Computed values

Calculations on TiO2-II (Pbcn) with GGA-PBEsol (remark: without LO-TO splitting) yield a maximum zone-center phonon frequency (no LO-TO splitting) of 804 cm-1. Measurements on TiO2 (rutile, P42/mnm) find a highest zone-centre phonon of 826 cm⁻¹ (Raman-active B2g mode).

Calculations on ThFe4Al8 (I4/mmm) (-0.75% uniaxial strain along [110]) with MACE-MPA-0 (machine-learned potential) yield an E_strained − E_unstrained of 0.428 meV/atom and a uniaxial tensile stress (negative in compression) of -1.214 GPa.